Zr$_{2}$HfPdSi$_{4}$ (Pm) | DFT (r2SCAN) | atomic volume 17.2 Å³ per atom
Zr$_{2}$PtPdGa$_{2}$ (P$\bar{6}$m2), neutral vacant Zr site (Va$_{\mathrm{Zr}}$), supercell size: 36 atoms, reference: pure elements | DFT (PBEsol) (remark: doubtful) | energy of formation 2.50 eV
Co$_{5}$Ga$_{4}$Al (P4/mmm), (110) surface, 8.0 Å slab | HSEsol | electron work function 4.88 eV
SnGe$_{4}$ (I4$_{1}$/a) | DFT (PBEsol) | θ$_{D}$ from the mean sound velocity 304.8 K
Rb2AsOF5 (I4mm) | hybrid DFT (HSE06) | calculated E$_{gap}$ 5.47 eV
WPtAu (P4/nmm) | EAM (force field) (remark: doubtful: it relaxed to a cell whose proportions differ from the given one's by over 8%) | C$_{11}$ 205.8 GPa | C$_{12}$ 119.5 GPa | C$_{13}$ 163.7 GPa | C$_{33}$ 164.8 GPa | C$_{44}$ 54.19 GPa
Zr$_{6}$AuSn (Pm$\bar{3}$) | optB86b-vdW | D(E) averaged from about 0.4 eV below to about 0.4 eV above E$_{F}$ 0.882 states/eV per atom
Cd$_{4}$HgZnTe$_{6}$ (Cm), neutral vacant Cd site (Va$_{\mathrm{Cd}}$) (site 4 of 4), 36-atom supercell | DFT (r2SCAN) | calculated maximum gap around the Fermi energy 0.908 eV | calculated energy gap between occupied and unoccupied states 0.000 eV
SrVNiAs$_{2}$ (I$\bar{4}$m2), neutral H interstitial (H$_{\mathrm{i}}$), supercell size: 25 atoms, reference: pure elements | DFT (PBEsol) | energy of formation 0.32 eV
Sr$_{6}$ZnIn (C2/m) | DFT (r2SCAN) (remark: doubtful: the average over energy may be far from the value at the Fermi level itself, and can even change the other way) | D(E) averaged from about 0.4 eV below to about 0.4 eV above E$_{F}$ 0.872 states/eV per atom
Pd$_{9}$GaSn$_{2}$ (P4/mmm) | DFT (r2SCAN) | unit-cell parameter a 3.977 Å | c lattice constant 11.81 Å
NaFeH$_{3}$ (P6$_{3}$/mmc), Cr-on-Fe substitution (Cr$_{\mathrm{Fe}}$), 1 in every 6 substituted | DFT (LDA) | D(E) averaged from about 0.4 eV below to about 0.4 eV above E$_{F}$ 0.344 states/eV per atom | spin polarisation of the electronic states near the Fermi level -59.07 % | total magnetization of the cell 10.19 Bohr magnetons | largest on-site spin moment 2.708 Bohr magnetons
RhNi$_{3}$Al$_{4}$ (P4/mmm), (110) surface, 6.1 Å slab | r2SCAN+rVV10 | surface energy per unit area 2.04 J m-2
IrCuZnGa, thin (100)-oriented layer, approximately 10 Å thick, with Au on the outermost Cu sites | HSEsol | calculated E$_{gap}$ 0.00 eV
YAuO$_{2}$ (P6$_{3}$/mmc), (10$\bar{1}$0) surface, 6.1 Å slab | DFT (PBEsol) | surface energy per unit area 0.71 J m-2
Ga$_{2}$Al$_{5}$P$_{7}$ (R3m), Se-on-P substitution (Se$_{\mathrm{P}}$) (site 5 of 7), 1 in every 21 substituted | DFT (r2SCAN) (remark: doubtful) | substitutional energy 0.85 eV